DFT results

formula  case  method  remark  mean length of the bonds involved in the stretch [Å]
hydroxylated (101) face of α-cristobalite SiO2 with 4.9 OH nm⁻² present as single silanols  band of the O-H stretch of OH bonded to Si (one mode per cell) at the reacting site after the step O-HfCl3* + tBuOH → O-HfCl2(OtBu)* + HCl (earlier: HfCl4 binds at O-H and loses Cl as HCl), slab model with a cell area of 1.6 nm²  GGA-PBEsol  the product may have lower forms  0.977